Computed values

| Crystal | Symmetry | Case | Method | Remark | Formation energy from the elements [eV atom⁻¹] | experimental value |
|---|---|---|---|---|---|---|
| Ta3V3C2N | P3 | - | GGA-PBEsol | - | -0.72 | - |
| Sn₂NCl | P-4m2 | - | PET-OMat-S (machine-learned potential) | - | -0.12 | - |
| WSeTe | P-6m2 | - | r²SCAN+rVV10 | doubtful: it includes the strain energy of another functional's geometry | -0.29 | - |
| KScF4 | I-4m2 | - | GGA-PBEsol | - | -3.45 | - |
| AgAuSSe | R3m | - | GGA-PBE | doubtful: it includes the strain energy of another functional's geometry | 0.11 | - |
| Ag₂TaNbO₆ | R-3 | - | r2SCAN meta-GGA | - | -2.15 | - |
| Cu₆S₄SeTe | P3m1 | - | PET-MAD-S 1.6 (machine-learned potential) | - | -0.24 | - |
| SnSi₃Ge₄ | Cm | Cm chemical order, 46% hetero-pairs | r2SCAN meta-GGA | - | 0.07 | - |
| WMoO₄ | P-42₁m | - | GGA-PBEsol | - | -2.01 | - |
| CSi₇ | P3m1 | - | rev-vdW-DF2 | doubtful: it includes the strain energy of another functional's geometry | 0.23 | - |
| Sc4AlInN6 | C2/m | - | r2SCAN meta-GGA | doubtful: it includes the strain energy of another functional's geometry | -1.63 | - |
| Cu₂SnS₃ | Cm | ordered Cm structure | SevenNet-l3i5 (machine-learned potential) | - | -0.29 | Cu2SnS3 (phase not stated): formation enthalpy = -242.6 kJ/mol, or -0.4191 eV/atom (298 K, EMF) |
| In₂GaSbAs₂ | Imm2 | - | PET-MAD-S 1.6 (machine-learned potential) | - | -0.31 | - |
| Ag₂PbGeS₄ | Aem2 | - | PET-MAD-S 1.6 (machine-learned potential) | - | -0.30 | Ag2PbGeS4 (phase not stated): formation enthalpy = -303.6 kJ/mol (298 K, saturated solid solution based on the compound, extrapolated from 240-290 C, EMF) |
| GeSi₃O₈ | P321 | P321 chemical order, 50% hetero-pairs | PBE+D3 | doubtful: it includes the strain energy of another functional's geometry | -2.34 | - |
| Sn₂I₃Br₃ | Pm | - | PBE+D3(BJ) | - | -0.78 | - |
| WRe₃B₈ | Imm2 | - | GGA-PBE | doubtful: it includes the strain energy of another functional's geometry | -0.39 | - |
| LaScGeI₂ | - | 2D sheet | GGA-PBEsol | - | -1.28 | - |
| HfTiVN3 | P-3m1 | P-3m1 order with 0% unlike pairs | GGA-PBEsol | - | -1.67 | - |
| BaPtAs | P213 | - | PET-OMAD-S (machine-learned potential) | - | -0.96 | - |
| NaPb | R-3m | - | PET-MAD-S 1.6 (machine-learned potential) | - | -0.18 | NaPb (I41/acd): formation enthalpy = -0.239 eV/atom (298 K) |
| WSSe | - | 2D sheet | GGA-PBEsol | - | -0.46 | - |
| PtAl₄ | I4/m | - | revPBE | doubtful: it includes the strain energy of another functional's geometry | -0.36 | - |
| GeSiS4 | I-4 | - | MACE-MPA-0+D3(BJ) (machine-learned potential) | - | -0.59 | - |
| RbKCoF₄ | P-1 | - | PBE+U | - | -2.75 | - |
| Cd2Zn2S3Se | P3m1 | - | GGA-PBE | - | -0.67 | - |
| TaWCo₆ | P4/mmm | - | r2SCAN meta-GGA | - | 0.03 | - |
| HfWCSi | R3m | - | DFT-LDA | doubtful: it includes the strain energy of another functional's geometry | -0.37 | - |
| SnSe₂ | I4/m | - | SCAN | doubtful: it includes the strain energy of another functional's geometry | -0.25 | SnSe2 (P-3m1): formation enthalpy = -121.34 kJ/mol |
| Ni₂CuAg | F-43m | - | r2SCAN meta-GGA | - | 0.27 | - |
| HfZr₂SiO₈ | R-3m | - | GGA-PBEsol | - | -3.08 | - |
| Sc₃Co₂Ge₃ | Cmcm | - | GGA-PBE | - | -0.74 | - |